crystal  system  functional  remark  lower bound on log₁₀(r_TiN(100)/r_Al$_{2}$O$_{3}$) at 250 °C  lower bound on log₁₀(r_TiN(100)/r_Al$_{2}$O$_{3}$) at 350 °C  upper estimate of the log10 relative uptake rate, TiN (100) versus Al$_{2}$O$_{3}$, at 250 °C  upper estimate of the log10 relative uptake rate, TiN (100) versus Al$_{2}$O$_{3}$, at 350 °C
bare TiN(100) versus amorphous Al2O3 with 7.2 OH per nm²  initial uptake of bis(ethylbenzene)molybdenum after the inhibitor butanal (100 Pa; a layer with a one-molecule gap in each cell wherever it stays), precursor at 10 Pa  transition-state theory on r2SCAN+rVV10 (no better than guessing on published processes)  this method missed its lab check on sticking probabilities; first steps on ideal surfaces, not a film's selectivity; one patch of a glass that a learned potential made; the limits are for a further step that takes 1 s or no time; the slab has a lower form; this approach missed its lab check on selectivity; uptake on Al2O3 is rough; uptake on TiN(100) is rough  -6.0  -4.5  -3.3  0.1